Computed values

Task: estimate the RPBE//rev-vdW-DF2 result for the reaction Ru(tmm)(CO)3* + O* → Ru(CH2C(CH)CH2)(CO)3* + OH* on Ru(0001) precovered with 10.1 O per nm² (1.59 nm² cell, tmm: trimethylenemethane).
Answer: activation barrier from the separately adsorbed reactants 1.88 eV

Task: estimate the r2SCAN+rVV10//rev-vdW-DF2 result for the reaction Mo(PhEt)2* + O* → Mo(cyclo[C(CHCH3)CHCHCHCHCH])(PhEt)* + OH* on Mo(111) (PhEt: ethylbenzene) (remark: the same calculation in rev-vdW-DF2 missed its lab check; a lower minimum lies just before the saddle; the top lies below the separated reactants or products).
Answer: activation barrier from the separately adsorbed reactants -0.01 eV

Q: What does rev-vdW-DF2 give for the Rh(CH2CHCH2)3* + O* → Rh(CH2CHCH2)2* + CH2CHCH2O* step on the (111) surface of Rh (remark: this method missed its lab check; a lower path, on which other bonds change too, may exist; only an estimate, as no saddle converged)?
A: The activation barrier from the separately adsorbed reactants is 0.19 eV.